First-principles data

## F-modified hydroxylated m-HfO2(-111) (2.3 terminal + 2.3 bridging OH/nm², 3.1 OH/nm² replaced by F), recoil ejection of HfF2 from the surface, HfF2 kicked as a unit along the outward surface normal, shared ligands included, bound by 5 Hf-O and 1 F-Hf bonds, Hf 1.85 Å below the topmost atom, 1.31 nm² supercell, T = 0 K
RPBE on r2SCAN geometries results
remark: not checked against measurements
frozen-geometry removal energy E_rem of neutral HfF2: 15.06 eV

## Si(110)–H (one H per top Si atom) modified by 6.4 nm⁻² of added H, recoil ejection of SiH3 from the surface, SiH3 group with 1 Si–Si back-bond and its Si at 1.36 Å below the outermost atom, launched as a whole along the outward normal, 1.25 nm² surface cell, T = 0 K
RPBE on r2SCAN geometries results
remark: the same calculation in r2SCAN missed its lab check on differences between elements' cohesive energies
frozen-geometry removal energy E_rem of neutral SiH3: 2.86 eV